Formula; Space group; System; Theory; Result; expt.
RbNa5Ba3O6; P2_1/m; -; PBE0; "calculated E_g (direct) 2.98 eV; calculated density 4.07 g/cc; E_hull (compound itself excluded from the hull) 21 meV/atom"; -
NaSrTaSiO6; F-43m; -; r2SCAN meta-GGA; net magnetic moment μ 0.0 Bohr magnetons per atom; -
Pt11Te13; P3m1; -; r2SCAN+rVV10; "calculated density 11.35 g/cc; E_hull (compound itself excluded from the hull) 25 meV/atom; cohesive energy of the solid 4.53 eV/atom; D(E_F) 0.37 per eV per atom"; -
Ti3Au3C2; P6_3/mmc; -; r2SCAN meta-GGA; mean atomic volume 14 Å3/atom; -
HgSe; C2/c; -; r2SCAN+rVV10; "calculated density 8.41 g/cc; E_hull (compound itself excluded from the hull) 35 meV/atom; cohesive energy of the solid 1.94 eV/atom"; "HgSe (F-43m): cohesive energy = 344 kJ/mol (heats of formation); HgSe (zincblende, F-43m): density = 8.24 g/cm³"
Na3Al14Ge2; I4/mmm; -; r2SCAN+rVV10; B_0 48 GPa; -
Zr2Ni2InSb; P-4m2; -; DFT-LDA; B_0 143 GPa; -
Fe2W2MoO12; Pbcn; -; r2SCAN+U; B_0 36 GPa; -
Ge7Si9; P1; -; r2SCAN meta-GGA; "shear modulus 64 GPa; Young's modulus of elasticity 153 GPa"; -
Sc2InGa2; P4/mbm; -; r2SCAN meta-GGA; "shear modulus 54 GPa; Young's modulus of elasticity 134 GPa"; -
Mn8Co13As8; I-4m2; -; r2SCAN meta-GGA; "max. atomic moment 3.42 Bohr magnetons; saturation magnetization 1.27 T; abs(P(E_F)) 80 %; ferromagnetic stabilization energy relative to the lowest competing magnetic order 114 meV per magnetic atom"; -
inverse perovskite Sc3InN; -; H interstitial defect; r2SCAN meta-GGA; "E_b of one added H atom -0.30 eV; excess volume of the cell with one added H atom over the pristine cell 1.0 Å³; change in total magnetic moment of the cell on adding one H atom 0.00 Bohr magnetons"; -